{"formula": "BeCdO2", "sg": "Pmn2_1", "xc": "PET-MAD-S 1.6 (machine-learned potential)", "lowest zone-center optical phonon frequency (negative if imaginary) [cm^-1]": 75.89}